Relaxed structures from a DFT study of an N vacancy near the interface of SiO2 on GaN(1-100)

They can include metastable forms and reference structures, such as a clean host or a free molecule. Learned potentials proposed many of the starting structures, and made any amorphous part.

A reaction's end (Ga80H6N79O70Si35, charge +1), relaxed in HSE06:
270
Lattice="12.7344 0 0 0 10.3688 0 -0.7418 0.9081 25.2844" pbc="T T T"
N 10.886 4.683 0.438
Ga 10.902 2.708 0.592
N 4.568 4.825 0.628
Ga 10.93 7.916 0.641
Ga 1.391 8.032 0.608
N 10.852 9.869 0.634
N 1.463 10.021 0.6
Ga 1.401 2.783 0.677
N 7.706 4.597 0.705
N 1.391 4.735 0.669
Ga 7.737 8.003 0.682
Ga 4.591 2.869 0.796
Ga 4.548 8.046 0.791
N 4.619 10.001 0.819
Ga 7.73 2.683 0.936
N 7.696 9.972 0.896
Ga 12.517 0.225 1.483
Ga 9.33 5.35 1.546
Ga 12.479 5.412 1.469
N 12.51 2.175 1.57
Ga 6.164 5.416 1.645
Ga 2.965 5.469 1.587
N 9.339 7.298 1.619
N 12.545 7.363 1.583
Ga 9.346 0.197 1.706
Ga 2.986 0.273 1.68
N 9.402 2.141 1.722
N 2.979 2.223 1.677
N 2.92 7.41 1.668
N 6.157 7.359 1.672
Ga 6.146 0.256 1.821
N 6.11 2.194 1.827
Ga 12.51 2.815 3.404
N 2.971 4.804 3.432
N 9.345 4.766 3.421
N 12.504 4.778 3.351
Ga 9.349 7.963 3.448
Ga 12.529 8 3.409
N 12.527 9.965 3.366
Ga 2.967 2.848 3.492
Ga 9.371 2.813 3.511
N 6.151 4.795 3.491
Ga 2.944 8.019 3.488
Ga 6.159 7.993 3.501
N 9.351 9.921 3.514
N 2.967 9.976 3.492
Ga 6.149 2.846 3.595
N 6.149 9.942 3.598
Ga 1.352 5.424 4.328
Ga 10.944 5.414 4.335
Ga 1.352 0.246 4.351
Ga 4.543 0.245 4.439
Ga 7.769 0.224 4.433
Ga 10.961 0.219 4.361
N 1.357 2.202 4.373
N 7.774 2.183 4.442
N 10.962 2.176 4.406
Ga 4.547 5.438 4.391
Ga 7.766 5.416 4.381
N 1.355 7.375 4.397
N 4.545 7.383 4.408
N 7.76 7.36 4.404
N 10.955 7.363 4.375
N 4.537 2.199 4.452
Ga 1.364 2.837 6.203
Ga 10.942 2.831 6.222
N 1.364 4.793 6.19
N 4.56 4.797 6.239
N 7.762 4.786 6.232
N 10.938 4.787 6.198
Ga 1.374 8.02 6.219
Ga 4.558 8.019 6.236
Ga 7.754 8.011 6.228
Ga 10.952 8.009 6.205
N 1.37 9.976 6.2
N 10.949 9.964 6.212
Ga 4.556 2.844 6.26
Ga 7.767 2.833 6.257
N 4.552 9.97 6.261
N 7.759 9.963 6.263
N 2.951 2.203 7.14
Ga 2.951 5.434 7.125
Ga 6.166 5.431 7.141
Ga 9.358 5.422 7.14
Ga 12.519 5.431 7.13
N 9.358 7.374 7.126
Ga -0.206 10.61 7.128
Ga 2.953 10.618 7.131
Ga 6.154 10.612 7.143
Ga 9.361 10.612 7.131
N 6.165 2.201 7.16
N 9.36 2.199 7.178
N 12.521 2.197 7.152
N -0.199 7.382 7.174
N 2.963 7.385 7.161
N 6.153 7.382 7.159
Ga 9.35 8.028 8.932
Ga 2.969 2.849 8.953
Ga 9.343 2.846 9.007
Ga -0.22 2.852 8.964
Ga 6.171 2.851 8.979
N -0.22 4.806 8.992
N 2.95 4.803 8.976
N 6.174 4.805 8.995
N 9.36 4.794 9.001
Ga -0.18 8.023 9.004
Ga 2.987 8.037 8.985
Ga 6.152 8.026 8.988
N -0.205 9.975 8.974
N 2.963 9.984 8.966
N 6.151 9.976 8.974
N 9.351 9.984 8.973
N 1.373 2.203 9.857
N 4.571 2.201 9.862
N 7.747 2.224 9.949
N 10.941 2.223 9.94
Ga 7.774 5.42 9.926
Ga 10.935 5.418 9.946
Ga 1.365 5.455 9.904
Ga 4.557 5.452 9.864
N 7.774 7.375 9.862
N 10.931 7.371 9.877
Ga 1.385 10.611 9.883
Ga 4.555 10.61 9.881
Ga 7.74 10.636 9.86
Ga 10.943 10.64 9.862
N 1.436 7.4 9.979
N 4.553 7.403 9.956
Ga 1.383 2.844 11.645
Ga 7.782 8.048 11.643
Ga 10.89 8.084 11.635
Ga 4.567 2.865 11.655
N 4.55 4.824 11.679
N 1.408 9.965 11.713
N 4.534 9.976 11.705
N 7.723 9.99 11.668
N 10.922 9.993 11.69
Ga 10.952 2.817 11.785
Ga 7.722 2.858 11.799
N 7.801 4.804 11.8
N 10.92 4.802 11.835
N 1.328 4.853 11.755
Ga 4.579 8.042 11.805
Ga 1.504 8.069 11.824
H -0.189 7.601 12.034
N 2.97 2.246 12.521
N -0.147 2.068 12.627
N 9.34 2.167 12.648
Ga 6.146 5.396 12.636
N 6.243 7.353 12.584
Ga 6.13 10.571 12.647
Ga 9.306 10.609 12.587
N 6.107 2.166 12.715
Ga 2.981 5.417 12.67
N 9.384 7.445 12.68
Ga -0.203 10.445 12.65
Ga 2.978 10.635 12.698
Ga 9.342 5.449 12.841
Ga -0.228 5.158 12.852
N 3.037 7.387 13.066
H 9.354 2.437 13.631
H 12.245 6.658 13.823
O -0.22 9.135 14.012
Si 2.925 2.863 14.171
O 2.842 4.448 14.169
O 5.999 4.443 14.169
Si 6.313 7.988 14.226
O 6.055 9.559 14.164
O 9.185 9.799 14.184
H 2.861 10.266 14.168
Si 0.081 2.587 14.286
Si 5.794 2.872 14.325
O -0.226 4.152 14.345
Si 9.172 8.211 14.286
O 9.459 5.104 14.627
O 1.578 2.216 14.795
O 4.314 2.38 14.812
Si 11.996 7.869 14.813
O 5.134 7.091 14.881
Si 3.567 7.526 14.886
O 7.767 7.63 14.855
O 11.776 1.656 15.093
O 10.439 7.773 15.172
O 6.735 2.224 15.425
O 3.678 8.955 15.676
O 2.753 6.522 15.854
O 0.033 7.328 16.069
Si 9.415 4.674 16.181
O 10.355 3.377 16.379
Si 11.358 2.164 16.579
O 7.949 4.166 16.605
Si 7.282 2.731 16.859
O 8.203 1.469 17.192
O -0.033 2.68 17.291
O 9.838 5.748 17.317
Si 3.896 9.193 17.29
O 10.732 0.939 17.4
Si 2.784 6.448 17.502
O 2.775 10.307 17.636
Si 0.089 7.614 17.668
O 0.364 9.204 17.725
O 3.665 7.726 17.943
O 5.274 9.658 18.015
O 6.261 2.98 18.064
O 3.437 5.109 18.113
O 1.296 6.637 18.111
Si 9.332 1.02 18.211
O 11.49 7.315 18.482
Si 1.467 10.041 18.548
Si 10.134 6.47 18.734
Si 0.422 2.542 18.835
O 9.013 9.951 18.782
O 0.884 1.034 19.127
O 1.609 3.558 19.059
O 8.895 7.422 19.145
O 9.434 2.184 19.328
Si 3.093 4.051 19.309
O 4.112 2.809 19.356
Si 5.699 2.567 19.514
Si 5.637 9.858 19.615
O 1.895 9.051 19.714
O 6.04 1.033 19.831
O 11.945 2.936 19.8
Si 8.545 8.837 19.836
O 10.418 5.52 20.02
O 6.936 8.971 20.044
Si 10.601 2.338 20.444
O 4.343 9.579 20.565
O 6.333 3.417 20.742
O 3.134 4.702 20.774
O 10.918 0.844 20.926
O 3.337 7.249 20.92
Si 2.952 8.792 20.884
O 8.158 5.258 21.212
O 5.485 5.829 21.227
O 9.438 9.039 21.189
Si 9.747 4.986 21.398
O 10.064 3.401 21.526
Si 3.888 5.892 21.523
Si 6.663 4.765 21.564
O 12.069 8.945 21.788
Si 10.719 9.859 21.783
O 2.073 9.139 22.178
O 10.345 5.671 22.767
Si 0.584 9.264 22.806
O 3.489 5.782 23.099
O 0.307 10.848 23.127
O 6.646 4.662 23.187
O 10.51 10.399 23.285
O 2.626 0.89 23.842
O 8.209 11.027 23.82
O 8.265 6.567 23.95
O 5.426 11.065 23.885
Si 9.868 6.426 24.126
O 5.626 6.819 24.148
O 0.546 8.404 24.165
Si 9.743 1.013 24.274
Si 1.092 1.275 24.26
Si 6.884 5.839 24.26
O 10.093 2.573 24.369
O 0.778 2.835 24.364
Si 4.034 6.609 24.364
O 10.432 7.888 24.37
Si 6.86 1.156 24.538
Si 4.029 1.295 24.495
O 4.079 2.886 24.543
O 3.466 8.083 24.517
H 7.055 8.718 24.453
O 6.964 2.726 24.66
H 0.678 5.985 24.991
